DFT results

According to AM05, Te_{B} in AgBC4N4 [P-43m] (1/4 substitution) (remark: doubtful: it includes the strain energy of another functional's geometry) has a substitutional energy of 5.84 eV.
At the HSE06 level, Zn_{Cu} in Cu2O4ScY [P-3m1] (1/8 substitution) (remark: doubtful: it includes the strain energy of another functional's geometry) shows a substitutional energy of 1.27 eV.
According to PBEsol, Li_{Al} in Heusler AlCu2Ti (1/8 substitution) has a substitutional energy of 1.05 eV.
At the r²SCAN+SOC level, Zn_{Pd} in Ag3La4Pd [P4/mmm] (1/4 substitution) (remark: doubtful: it includes the strain energy of another functional's geometry) shows a substitutional energy of 0.83 eV.